Simulation summary

formula, symmetry, functional, remark, mixing enthalpy with respect to P6222 YPO4 and P6222 YAsO4 [meV atom⁻¹]
Y3AsP2O12, No. 21, MACE-MPA-0 (machine-learned potential), doubtful: the cell and its end members may not have kept one structure, 1.798